DFT results

Q: What does HSE give for Zr3AlC (space group Cmcm, #63)?
A: The density of states within about 0.4 eV of the Fermi level is 0.502 states/eV per atom.

Task: estimate the DFT-LDA result for As incorporated on the Si sublattice (As_{Si}) (5-fold site) in Mg5Si3 (space group Fmmm, #69) (1 out of 12).
Answer: density of states within about 0.4 eV of the Fermi level 0.329 states/eV per atom